{"formula": "TiO2", "sg": "Pnma", "lab value": "TiO2 (phase not stated): formation enthalpy -944.7 kJ/mol (298 K)", "xc": "MACE-MPA-0+D3(BJ) (machine-learned potential)", "formation energy per atom [eV atom⁻¹]": -3.15}
{"formula": "MgPd₆Au", "sg": "P4/mmm", "xc": "DFT (PBEsol)", "formation energy per atom [eV atom⁻¹]": -0.26}
{"formula": "Ti2VCN2", "sg": "Imm2", "xc": "PET-MAD-S 1.6 (machine-learned potential)", "formation energy per atom [eV atom⁻¹]": -1.47}
{"formula": "HfTi2Si3", "sg": "Cmmm", "xc": "DFT (PBEsol)", "formation energy per atom [eV atom⁻¹]": -0.57}
{"formula": "Sc₃YAlN₅", "sg": "R3m", "xc": "r2SCAN+rVV10", "formation energy per atom [eV atom⁻¹]": -1.96}
{"formula": "ordered MoSe₀.₂₅Te₁.₇₅", "sg": "Pm", "xc": "rVV10", "formation energy per atom [eV atom⁻¹]": -0.22}
{"formula": "ScGa3O6", "sg": "Cm", "xc": "DFT (PBE)", "remark": "doubtful: it includes the strain energy of another functional's geometry", "formation energy per atom [eV atom⁻¹]": -2.27}
{"formula": "TiTa₂CN₂", "sg": "P3̄m1", "xc": "DFT (PBEsol)", "formation energy per atom [eV atom⁻¹]": -1.25}